Calculations on rhombohedral LaBiO3 in R3c with r2SCAN, for one domain at 0 K yield an absolute value of the piezoelectric charge constant d33 along the c axis of 4.5 pC/N.